rev-vdW-DF2 gives a two-dimensional crystal of monoclinic Sn2S3Se [Cm] (1L) (remark: doubtful) an effective mass of electrons of 0.36 m0.

r2SCAN+D3(BJ) gives tetragonal MoWS6 [P4cc] an effective mass of electrons of 0.40 m0.

rev-vdW-DF2 gives tetragonal CsRbSnBr2Cl4 [I-4m2] an effective mass of electrons of 0.51 m0.

DFT (PBEsol) gives triclinic LaMnFeIr2As12 [P-1] (remark: doubtful) an effective mass of electrons of 0.40 m0.

rev-vdW-DF2 gives a two-dimensional crystal of monoclinic WMoTe4 [C2/m] (1L) an effective mass of electrons of 0.46 m0.

DFT (PBE) gives rhombohedral Ca2F3Cl [R3m] an effective mass of electrons of 0.56 m0.

vdW-DF-cx predicts that monoclinic Nb2Br7Cl [Cm] has an effective mass of electrons of 1.35 m0.

r2SCAN meta-GGA predicts that MgCdF4 [P4/mmm] has an effective mass of electrons of 0.47 m0.

r2SCAN+D3(BJ) gives a two-dimensional crystal of rhombohedral cadmium dichloride [R-3m] (N = 2 layers) an effective mass of electrons of 0.42 m0.

DFT-LDA gives a two-dimensional crystal of monoclinic HfZrP2Cl2 [Pm] (1L) (remark: doubtful) an effective mass of electrons of 1.37 m0.

PBE+D3(BJ) gives a two-dimensional crystal of rhombohedral ScSbSe2Te [R3m] (1L) an effective mass of electrons of 0.12 m0.

revPBE gives a two-dimensional crystal of Ge4TeSe3 (remark: doubtful) an effective mass of electrons of 0.25 m0.

revTPSS gives tetragonal Li2ZrSiO5 [P4/nmm] an effective mass of electrons of 1.06 m0.

rev-vdW-DF2 predicts that monoclinic Ge8S4Te3Se [Cm] (remark: doubtful) has an effective mass of electrons of 0.22 m0.

DFT (PBEsol) gives ScAl2InO6 [R3] an effective mass of electrons of 0.41 m0.

r2SCAN+rVV10 gives a two-dimensional crystal of hexagonal indium(II) sulfide [P63/mmc] (N = 2 layers) an effective mass of electrons of 0.23 m0.